When SrGdO(BO$_{3}$) in Pnma is calculated with r²SCAN shifted to the HSE06 gap, the a-axis refractive index at 589 nm is 1.79, the index of refraction along b at a wavelength of 589 nm is 1.78 and the refractive index at 589 nm for light polarized along c is 1.80.

When TlHgRuCl$_{6}$ in C2 is calculated with r²SCAN+rVV10 shifted to the HSE06 gap, the principal refractive index at 589 nm (axis inclined 20° to c) is 1.75, the index of refraction along b at a wavelength of 589 nm is 1.97 and the refractive index at 589 nm for light polarized at 45° to a is 2.03.

We ran r²SCAN shifted to the HSE06 gap + SOC on NaSrBiSe3 in P21/m and found that its refractive index at 589 nm for light polarized at 22° to a is 3.34, its principal refractive index at 589 nm (axis inclined 22° to c) is 3.45 and its index of refraction along b at a wavelength of 589 nm is 3.99.

When Ca3PN in Pnma is calculated with r²SCAN shifted to the HSE06 gap, the a-axis refractive index at 589 nm is 2.84, the index of refraction along b at a wavelength of 589 nm is 2.82 and the refractive index at 589 nm for light polarized along c is 2.77.

We ran r²SCAN shifted to the HSE06 gap on RbPb2PuO6 in R3 and found that its real part of the refractive index at 589 nm with the electric field perpendicular to c is 2.66 and its refractive index at 589 nm for light polarized along c is 2.39.

We ran r²SCAN+U shifted to the HSE06 gap on CoMn2Fe3(PO4)6 in P1 and found that its principal refractive index at 589 nm (axis inclined 46° to c) is 1.88, its principal refractive index at 589 nm (51° from b) is 2.19 and its refractive index at 589 nm for light polarized at 30° to a is 2.29.

When ordered NaGa$_{0.5}$Al$_{0.5}$O$_{2}$ in I$\bar{4}$ is calculated with r²SCAN shifted to the HSE06 gap, the real part of the refractive index at 589 nm with the electric field perpendicular to c is 1.63 and the refractive index at 589 nm for light polarized along c is 1.64.

When CdCrF$_{5}$ in C2/c is calculated with r²SCAN+U shifted to the HSE06 gap, the refractive index at 589 nm for light polarized along c is 1.51, the index of refraction along b at a wavelength of 589 nm is 1.54 and the refractive index at 589 nm normal to the bc plane is 1.56.

When C$_{8}$H$_{15}$NO$_{2}$ in P$\bar{1}$ is calculated with r²SCAN+rVV10 shifted to the HSE06 gap, the principal refractive index at 589 nm (54° from b) is 1.59, the principal refractive index at 589 nm (axis inclined 50° to c) is 1.64 and the principal refractive index at 589 nm (axis inclined 48° to c) is 1.67.

We ran r²SCAN shifted to the HSE06 gap on SrAg$_{5}$F$_{8}$ in I$\bar{4}$m2 and found that its real part of the refractive index at 589 nm with the electric field perpendicular to c is 0.79 and its refractive index at 589 nm for light polarized along c is 1.56.

When Rb$_{2}$Ag$_{2}$ZrSeS$_{3}$ in P1 is calculated with r²SCAN+rVV10 shifted to the HSE06 gap, the principal refractive index at 589 nm (axis inclined 14° to c) is 2.29, the refractive index at 589 nm for light polarized at 20° to a is 2.36 and the principal refractive index at 589 nm (26° from b) is 2.37.

We ran r²SCAN+rVV10 shifted to the HSE06 gap on C$_{4}$H$_{4}$O$_{4}$ in P2$_{1}$/c and found that its principal refractive index at 589 nm (axis inclined 32° to c) is 1.45, its index of refraction along b at a wavelength of 589 nm is 1.71 and its refractive index at 589 nm for light polarized at 57° to a is 2.00.

We ran r²SCAN+rVV10 shifted to the HSE06 gap on Rb$_{3}$AgHg$_{2}$Cl$_{8}$ in P$\bar{3}$m1 and found that its real part of the refractive index at 589 nm with the electric field perpendicular to c is 1.89 and its refractive index at 589 nm for light polarized along c is 1.94.

When K$_{6}$Ti$_{2}$O$_{7}$ in P2$_{1}$/c is calculated with r²SCAN shifted to the HSE06 gap, the index of refraction along b at a wavelength of 589 nm is 1.68, the principal refractive index at 589 nm (axis inclined 49° to c) is 1.70 and the refractive index at 589 nm for light polarized at 15° to a is 1.72.

When ordered Rb$_{3}$OBr$_{0.5}$Cl$_{0.5}$ in Cmmm is calculated with r²SCAN+rVV10 shifted to the HSE06 gap, the a-axis refractive index at 589 nm is 1.72, the index of refraction along b at a wavelength of 589 nm is 1.74 and the refractive index at 589 nm for light polarized along c is 1.72.

We ran r²SCAN+rVV10 shifted to the HSE06 gap on CaAcBiTe in R3m and found that its real part of the refractive index at 589 nm with the electric field perpendicular to c is 3.56 and its refractive index at 589 nm for light polarized along c is 3.55.